First-principles data

Formula & Case & Theory & ¹³C isotropic hyperfine parameter a$_{iso}$ [MHz] & Dipolar ¹³C hyperfine coupling constant T (A∥ = a$_{iso}$ + 2T) [MHz] & net unpaired spin inside the atomic Voronoi polyhedron [electrons] \\
\hline
4H-carborundum & pair made of P at the Si position and O at the C position, 4H polytype, charge +2, spin 1/2, on the hexagonal site of C and the quasi-cubic site of Si, about Cs symmetry, nucleus: C with 4 Si at 1.88 to 1.89 Å, 4.58 Å from the atom with the most spin & PBEsol on HSE06 geometries & 12.0 & 2.26 & 0.022 \\